First-principles data

Crystal  Symmetry  System  Method  Remark  Result
ZnMg3La4  Im-3m  -  r2SCAN+SOC  -  average DOS within approximately ±0.4 eV of the Fermi level 0.955 states/eV per atom
Ti4GeSi7  C2  -  GGA-PBEsol  -  average DOS within approximately ±0.4 eV of the Fermi level 0.363 states/eV per atom
RhIrO4  Cmmm  -  WC  -  average DOS within approximately ±0.4 eV of the Fermi level 0.513 states/eV per atom
PtTiSe4  P-3m1  neutral platinum-site vacancy, 24-atom cell  PBE+D3(BJ)  -  average DOS within approximately ±0.4 eV of the Fermi level 0.441 states/eV per atom
nonacobalt octasulfide  I4/mmm  sulfur-site iodine (4-fold site), 1 in 16  LDA  -  average DOS within approximately ±0.4 eV of the Fermi level 0.492 states/eV per atom
MoW3Si8  P2/m  neutral tungsten-site vacancy (site 1 of 2), 24-atom cell  r2SCAN+D3(BJ)  -  average DOS within approximately ±0.4 eV of the Fermi level 0.091 states/eV per atom
Ba2SbVO6  P4/mmm  -  GGA-PBE  -  average DOS within approximately ±0.4 eV of the Fermi level 0.296 states/eV per atom; spin polarization P close to the Fermi level 78.34 %; highest spin moment of any atom 1.115 Bohr magnetons
germanium  -  neutral interstitial hydrogen, 32-atom cell  GGA-PBE  doubtful  average DOS within approximately ±0.4 eV of the Fermi level 0.129 states/eV per atom
AlInTi4C2  P-6m2  -  GGA-PBE  -  average DOS within approximately ±0.4 eV of the Fermi level 0.360 states/eV per atom
AlRu2Ta  P4/mmm  tantalum-site molybdenum, 1 in 8  GGA-PBE  -  average DOS within approximately ±0.4 eV of the Fermi level 0.338 states/eV per atom; spin polarization P close to the Fermi level 6.72 %; net spin magnetic moment per cell 0.957 Bohr magnetons; highest spin moment of any atom 0.436 Bohr magnetons
NiCo3Si2  Pm  -  LDA  -  average DOS within approximately ±0.4 eV of the Fermi level 0.886 states/eV per atom; spin polarization P close to the Fermi level -16.72 %; highest spin moment of any atom 0.520 Bohr magnetons
PdNi2Sb4  C2/m  -  WC  -  average DOS within approximately ±0.4 eV of the Fermi level 0.525 states/eV per atom; enthalpy of mixing ΔH_mix from the C2/m end members Ni3Sb4 and Pd3Sb4 10.87 meV atom⁻¹
ZrCl3  P63/mcm  Sn substituting for Zr, 1 in 6  LDA  doubtful: the average over energy may be far from the value at the Fermi level itself, and can even change the other way  average DOS within approximately ±0.4 eV of the Fermi level 0.118 states/eV per atom
Ti8C5  R-3m  neutral carbon-site vacancy (site 3 of 3), 26-atom cell  GGA-PBE  -  average DOS within approximately ±0.4 eV of the Fermi level 0.598 states/eV per atom
TiAu4  I4/m  -  GGA-PBE  doubtful  average DOS within approximately ±0.4 eV of the Fermi level 0.477 states/eV per atom
Re2TaTi  Fm-3m  titanium-site tungsten, 1 in 8  r²SCAN  -  average DOS within approximately ±0.4 eV of the Fermi level 0.449 states/eV per atom
copper gallium sulfide  Cm  copper-site magnesium, under -1% of biaxial strain in the (10-10) plane, 25% Mg  GGA-PBEsol  -  average DOS within approximately ±0.4 eV of the Fermi level 0.195 states/eV per atom
BiRb3  P63/mmc  neutral bismuth-site vacancy, 24-atom cell  PBE+D3(BJ)  -  average DOS within approximately ±0.4 eV of the Fermi level 0.289 states/eV per atom
AlInTe3  R-3  -  rev-vdW-DF2  doubtful  average DOS within approximately ±0.4 eV of the Fermi level 0.080 states/eV per atom
CuSr2O2Br2  I4/mmm  neutral copper-site vacancy, 35-atom cell  PBE+D4  -  average DOS within approximately ±0.4 eV of the Fermi level 0.145 states/eV per atom
MoWGeSi3  P4mm  -  GGA-PBEsol  -  average DOS within approximately ±0.4 eV of the Fermi level 0.164 states/eV per atom
fcc titanium  -  neutral interstitial hydrogen, 27-atom cell  revPBE  -  average DOS within approximately ±0.4 eV of the Fermi level 1.563 states/eV per atom
L12 Pt3Ni  Pm-3m  -  r2SCAN+rVV10  doubtful: the average over energy may be far from the value at the Fermi level itself, and can even change the other way  average DOS within approximately ±0.4 eV of the Fermi level 1.194 states/eV per atom
A15 trivanadium silicide  -  -  GGA-PBE  doubtful  average DOS within approximately ±0.4 eV of the Fermi level 1.165 states/eV per atom
CsSeO4  I41/amd  neutral cesium-site vacancy, 24-atom cell  GGA-PBEsol  -  average DOS within approximately ±0.4 eV of the Fermi level 0.939 states/eV per atom
NbTaN2  P-6m2  neutral native nitrogen interstitial, 32-atom cell  LAK  -  average DOS within approximately ±0.4 eV of the Fermi level 0.120 states/eV per atom
Cu8Ag4RhNiCo2  P4mm  -  GGA-PBEsol  -  average DOS within approximately ±0.4 eV of the Fermi level 0.831 states/eV per atom; spin polarization P close to the Fermi level -47.35 %; highest spin moment of any atom 1.530 Bohr magnetons; enthalpy of mixing ΔH_mix from the P4/nmm end members CoNiAg2Cu4 and CoRhAg2Cu4 3.052 meV atom⁻¹
SnSiGe2  R3m  neutral germanium-site vacancy (next to 1 Si and 3 Sn), 28-atom cell  GGA-PBEsol  -  average DOS within approximately ±0.4 eV of the Fermi level 0.218 states/eV per atom
Al5Cu  Cmmm  copper-site cobalt, 1 in 6  GGA-PBE  -  average DOS within approximately ±0.4 eV of the Fermi level 0.379 states/eV per atom
PtLiF6  R-3  platinum-site antimony, 1 in 4  GGA-PBEsol  doubtful  average DOS within approximately ±0.4 eV of the Fermi level 0.461 states/eV per atom
Sn2NbS4Se2  P3m1  -  optB86b-vdW  -  average DOS within approximately ±0.4 eV of the Fermi level 0.259 states/eV per atom
Zr2HfN3  P-3m1  -  LDA  -  average DOS within approximately ±0.4 eV of the Fermi level 0.303 states/eV per atom